{"formula": "La5CuPb3", "sg": "No. 193", "xc": "r2SCAN meta-GGA", "d(log moment)/d(log volume)": -0.23, "B [GPa]": 46.4}
{"formula": "CaCuV2O7", "sg": "No. 13", "xc": "r2SCAN meta-GGA", "B/G ratio": 2.71, "longitudinal speed of sound [km/s]": 5.88, "sound velocity v_T (shear mode) [km/s]": 2.92, "average sound velocity [km/s]": 3.28, "Θ_D [K]": 408, "κ_L,min [W/(m·K)]": 1.1}
{"formula": "CoFeCl4", "sg": "No. 112", "xc": "r²SCAN+U+rVV10", "magnetic moment [μB per atom]": 0.17}
{"formula": "Bi3O3S", "sg": "No. 148", "xc": "r2SCAN meta-GGA", "abs. cross section per particle volume (small sphere in water, 400–700 nm) [μm²/μm³]": 8.4, "abs. cross section per particle volume (small sphere in water, 700–1350 nm) [μm²/μm³]": 11}